hydroxylated monoclinic HfO$_2$($\bar{1}$11), with 2.3 terminal OH and 2.3 bridging OH per nm², after replacing 4.6 OH per nm² by Cl, removal of one surface atom as HfCl4(g), surface unit cell of 1.31 nm² by r2SCAN+rVV10 (remark: not checked against measurements; an upper bound) → energy of removal at the most favourable site found, using surface ligands where any are needed 8.06 eV
clean Si(001)-2×1 with −3.0% in-plane biaxial strain, reaction Ge (second layer) + Si (top layer) → Ge (top layer) + Si (second layer) (direct exchange between the top two layers; the two bonded atoms swap places directly, with no adatom or vacancy to help), surface cell area 2.22 nm² by rev-vdW-DF2//r2SCAN+rVV10 (remark: not checked against measurements; a bare dimer is flat rather than buckled in some state) → energy of the products relative to the reactants -0.41 eV
dehydrated a-SiO$_2$ surface carrying free OH groups (1.4 per nm²) alongside strained, exposed Si atoms, surface Si atom (bonded to H and 3 O; 1.4 Å below the adsorbate-free surface's top heavy atom) beside reacted SiH2I2 (split into HI2Si (on O) and H (on Si)), adsorbed at a surface density of 0.69 × 10¹⁴ per cm² by HSE06 ΔSCF on r2SCAN+rVV10 geometries (remark: its lab check passed, but had no case like this; one small patch, and a learned potential made the glass; the surface is metastable, as it has a lower form; other products may be lower) → silicon 2p3/2 ionisation energy referred to the adsorbate-free surface's vacuum level after calibration against a single measured line 108.52 eV, Si 2p3/2 chemical shift referenced to the substrate's own Si 2p3/2 line -0.34 eV
Ruddlesden-Popper form of Ca$_3$Zr$_2$O$_7$, (001) film at -2% biaxial strain, space group Cmc21, the ideal Ruddlesden-Popper cell's axes a ≤ b by PBEsol on r2SCAN+rVV10 geometries (remark: not checked against measurements) → average Born effective charge of Ca along the a axis 2.36 e, ⟨Z*$_{bb}$⟩ of Ca 2.36 e, average Born effective charge of Ca along the c axis 2.50 e, average Born effective charge of Zr along the a axis 5.81 e, ⟨Z*$_{bb}$⟩ of Zr 5.81 e, average Born effective charge of Zr along the c axis 5.17 e
InGaZnO$_4$ in a low-density amorphous state at 5.53 g/cm³, In atom (with a share of the trapped electrons; neighbours O at 2.15, 2.15, 2.15 and 2.47 Å; nearest metal In at 2.75 Å; 2.03 Å from the defect) at an O vacancy (charge 0; the missing O was bonded to 2 In and 1 Ga; nearest metals In at 1.5 Å, In at 2.0 Å, Ga at 2.9 Å, Ga at 3.2 Å and In at 3.2 Å) by r2SCAN (remark: not checked against measurements; a learned potential made the glass; with the core hole its sign may differ) → initial-state contribution to the In 1s binding energy shift from the average over In atoms in the defect-free film 0.33 eV, initial-state chemical shift of the In 1s XPS binding energy from the same atom's defect-free value 0.05 eV
Si$_{36}$O$_{75}$H$_6$ model of amorphous SiO$_2$ with a 1:6 OH-to-Si ratio, one CH4 molecule, saddle point at a single cell's diffusion bottleneck, in an Si10O10 ring, centered 2.37 Å from the closest atom of the guest-free glass, closest contact d(H–O) = 2.02 Å by r2SCAN+rVV10 (remark: the glass is a bond-switching model) → harmonic wavenumber ν̃ of the highest-frequency guest mode in a rigid glass matrix 3260 1/cm, ω$_{harm}$ of the guest (2nd highest mode, fixed host) 3190 1/cm, 3rd highest harmonic vibrational wavenumber of the guest in the rigid glass 3180 1/cm, 4th highest guest harmonic frequency in the frozen-host approximation 3070 1/cm, 5th highest guest harmonic frequency in the frozen-host approximation 1570 1/cm, 6th highest guest harmonic frequency in the frozen-host approximation 1560 1/cm
gas-phase ion-pair formation e⁻ + SnF(dmamp) → SnF⁻ + dmamp⁺ (rearranged) + e⁻, dmamp: 1-dimethylamino-2-methyl-2-propoxo by B2GP-PLYP-D3(BJ)//ωB97X-D3(BJ) (remark: not checked against measurements) → thermodynamic energy threshold E$_{thr}$ at 0 K 8.02 eV
CsCl-type RuAl(110) roughened by 0.5 monolayer of its own atoms on random lattice sites, mean of 2 samples, 101 Å² surface cell by PBEsol + Boltzmann transport (remark: the same calculation in r2SCAN missed its lab check on pure metals; a lower electronic state was found but not used) → fraction of drift momentum lost in surface scattering, 1 - p (0 if specular) 0.783, surface-scattering contribution to the resistivity–thickness product per surface, thick-film limit, averaged over current directions 8.51 μΩ cm nm, resistivity increase due to surface scattering times film thickness, per surface, for thick films carrying current along [001] 5.06 μΩ cm nm, resistivity increase due to surface scattering times film thickness, per surface, for thick films carrying current along [1$\bar{1}$0] 11.97 μΩ cm nm
amorphous HfF4, reaction Hf(C2H5)2* + F* + C2H6(g) → Hf(C2H5)3* + HF(g) at a top Hf atom (originally bonded to 6 F), 1.39 nm² cell by ωB97M-V//r2SCAN+rVV10 (remark: not checked against measurements; one site of one small amorphous model) → energy change on ligand uptake 2.84 eV
second transition state in the aqueous cleavage of the Si-Si bond of SiH(OSiH3)2-SiH3 (a cluster model of silicon's native oxide) by HF, 3 further explicit waters, etchant at 1 mol/L, associative path; at this point: Si-Si breaks by ωB97M-V/SMD//B3LYP-D4 → Si-Si Wiberg bond order (bond to the leaving group) 0.41, IAO charge on the central Si atom 1.56 e, IAO atomic charge on the departing Si atom -0.14 e
bare Mo(110), reaction [C4H7O]* + Mo(PhEt)2 → [C4H7O]Mo(PhEt)* + PhEt (Mo(PhEt)2 = bis(ethylbenzene)molybdenum) at a full inhibitor layer of butanal (bound by butanal → C4H7O* + ½ H2; 5.9 per nm²), 1.54 nm² cell, gas at 10 Pa by transition-state theory on rev-vdW-DF2//r2SCAN+rVV10 (remark: not checked against measurements; a higher saddle may lie on the way; a product has no bond to the surface, and might desorb; from a constrained structure, not a true saddle; the separated products may be too high; the true top may be higher; with estimated vibrations) → log10(net TOF / s⁻¹) at 150 °C, without competing reactions -34.8, log10(net TOF / s⁻¹) at 250 °C, without competing reactions -28.6, log10(net TOF / s⁻¹) at 350 °C, without competing reactions -24.3
amorphous Al$_2$O$_3$ with 7.2 OH per 100 Å² of surface, reaction O-H* + WCl5 → O-WCl4* + HCl at a full inhibitor layer of bis(dimethylamino)dimethylsilane (bound by SiMe2(NMe2)2 + H* → SiC4H12N* + C2H7N; 1.8 per nm²), cell footprint 1.11 nm², gas pressure set to 10 Pa by transition-state theory on optB88-vdW//r2SCAN+rVV10 (remark: not checked against measurements; from a constrained structure, not a true saddle; one patch of a glass that a learned potential made; the slab has a lower form; the top may be a constrained point on the way into the layer; with estimated vibrations) → log10 of the rate constant from the adsorbed state in s⁻¹ at 400 °C 9.0
bixbyite In2O3 (Ia-3), Ge on In's site next to Si on In's site, charge +2, on the In site with 6 O at 2.13 to 2.23 Å, atom: O with 1 Si at 1.69 Å and 2 In at 2.32 to 2.47 Å, 1.7 Å from the defect by r2SCAN ΔSCF (remark: such values missed their lab check) → O 1s XPS chemical shift relative to the defect-free host 1.14 eV, initial-state term of ΔE$_B$(O 1s) (defective minus perfect crystal) 0.80 eV, final-state relaxation contribution to the O 1s BE shift from the perfect-lattice value 0.34 eV
metal-insulator-metal stack of monoclinic (010) HfO$_2$ with (001) TiN electrodes, N atom (bonded to 6 Ti at 2.10 to 2.12 Å; 4.2 Å into the electrode from the electrode's outer plane) in a stack by LAK ΔSCF on r2SCAN geometries (remark: atoms' shifts narrowly missed their lab check; one small model of the interface; the stack has a lower, rebuilt form) → binding energy of the nitrogen 1s core level from the Fermi energy, calibrated using one experimental line 396.97 eV, N 1s BE shift vs. the electrode-interior average 0.00 eV
solid Cu(tfac)2, molecular solid, P$\bar{1}$, 1 f.u. per primitive cell by rev-vdW-DF2 → crystal density 2.012 g/cm³, lowest optical phonon frequency ω$_{opt}$(Γ) 30 1/cm
rock salt AlN with Ca on 12.5% of the cation sites and Hf on 12.5% of the cation sites, stress-free, one quasi-random Al36Ca6Hf6N48 cell by r2SCAN+rVV10 → average AIM (Bader) charge of Al 2.52 e, average AIM (Bader) charge of Hf 2.40 e, average AIM (Bader) charge of Ca 1.38 e, average AIM (Bader) charge of N -2.36 e
monoclinic (P21/c) HfO2 with Al on 6.25% of the cation sites and P on 6.25% of the cation sites, stress-free, one quasi-random Hf28Al2P2O64 cell by PBEsol (remark: not checked against measurements) → calculated energy gap (counting any defect levels) 3.99 eV
polar tetragonal (P4mm) BaTiO$_3$(001) slab between the (001) faces of two short-circuited rhodium electrodes, 16 cation planes from TiO$_2$ at the bottom to BaO at the top, Rh (fcc) strained to the film's in-plane cell, sharp-interface monodomain model, P directed bottom to top after flipping spontaneously by TASK on r2SCAN+rVV10 geometries (remark: not checked against measurements) → out-of-plane E-field in the film (negative if depolarizing) 0.9 MV/cm
V_O near the a-HfO$_2$/1L-WS$_2$ interface, 4-coordinated site (all Hf) in amorphous HfO$_2$, 5.2 Å away from interface 1 by r2SCAN+rVV10 (remark: one site in one model; one charge is only metastable; includes a wider rearrangement of the stack; not converged with the cell's size; a lower structure may be missing; the same calculation in HSE06 missed its lab check) → thermodynamic charge transition level ε(+2/+1) relative to the valence band maximum of monolayer WS$_2$ 3.44 eV, thermodynamic charge transition level ε(+2/0) relative to the valence band maximum of monolayer WS$_2$ 2.66 eV
gas-phase reaction SbH2(NHMe) → SbH + MeNH2 by PBE0-D3(BJ) → magnitude of the imaginary frequency at the transition state 1499 1/cm, breaking Sb-H bond length in the transition state 1.810 Å, breaking Sb-N bond length in the transition state 2.190 Å, transition-state N-H bond length (bond being formed) 1.479 Å
CH3N(C)CH2 adsorbed on Ni-terminated δ-Ni2Si(100) (axes b < a < c) by r2SCAN+rVV10//rev-vdW-DF2 (remark: the same calculation in rev-vdW-DF2 missed its lab check) → energy of formation from CH$_4$(g), NH$_3$(g) and H$_2$(g) 4.31 eV
NiSi (Pnma), randomly placed interstitial N atoms, 6.2 per 100 lattice sites by PBEsol (remark: a cell changed shape, which a film might not allow) → shortest N–N distance 2.78 Å, minimum interatomic distance r$_{min}$ for N-Ni pairs 1.86 Å, minimum interatomic distance r$_{min}$ for N-Si pairs 1.71 Å, shortest Ni–Ni distance 2.49 Å, minimum interatomic distance r$_{min}$ for Ni-Si pairs 2.17 Å, shortest Si–Si distance 2.49 Å
the reaction SiH2Cl* → SiH2* + Cl* on Si-terminated Mo3Si(110) by harmonic transition-state theory on RPBE//rev-vdW-DF2 → log₁₀ of the forward rate constant k$_f$ (s⁻¹) at 200 °C 10.4, log₁₀ of the forward rate constant k$_f$ (s⁻¹) at 300 °C 10.7, log₁₀ of the forward rate constant k$_f$ (s⁻¹) at 400 °C 11.0, log10 k$_b$ (s⁻¹ per site, unit coverages) at 300 °C 11.4
SiHI adsorbed on Ru/Si-terminated CsCl-type RuSi(110) by r2SCAN+rVV10//rev-vdW-DF2 (remark: the same calculation in rev-vdW-DF2 missed its lab check) → energy of formation from SiH$_4$(g), HI(g) and H$_2$(g) -1.87 eV